First-principles data

Compound, Space group, System, Functional, Result
Hf3Pd2Ti, P4mm, -, r²SCAN, softest optical mode frequency at q = 0 (negative if unstable) 62.29 cm^-1
Cl6Rb3Y, R-3, lattice fixed to that of Rb3LaCl6, LDA, computed smallest direct gap 5.058 eV
stannite Cu2MnSnS4, I-42m, +0.5% biaxial strain in the (110) plane, r²SCAN, perpendicular strain ε⊥ along the (110) normal -0.413 %
AlAsB2GaP3, Pm, -, PET-OMat-S (machine-learned potential), isotropic shear modulus μ (Hill approximation) 68.31 GPa; VRH Young's modulus 167.3 GPa; Γ-point frequency of the computational cell's topmost phonon branch 706.2 cm^-1; mixing energy relative to GaAlB2P4 and GaAlB2As4 in the Pm structure -33.54 meV per atom; Poisson's ratio (Voigt–Reuss–Hill average) 0.224; HV (empirical estimate) 10.31 GPa